Calculations on an O atom (neighbours Zn at 1.93 Å (which has 3 O), Zn at 1.98 Å (4 O), Zn at 2.07 Å (5 O), In at 2.41 Å (6 O); 4.96 Å from the defect) at an O vacancy holding one H (charge 0; as H on metal; the missing O was bonded to 3 In and 1 Ga; nearest metals Ga at 1.9 Å, In at 2.6 Å, In at 2.6 Å, In at 3.2 Å and Ga at 3.2 Å) in InGaZnO4 in a low-density amorphous state at 5.53 g/cm³ with HSE06 on r2SCAN geometries (remark: a learned potential made the glass; this form is never the stable one in HSE06) yield a spin-up minus spin-down s-electron count in the atomic PAW sphere of 0.003 electrons and a p-electron spin moment of the atom within its PAW sphere of 0.071 electrons.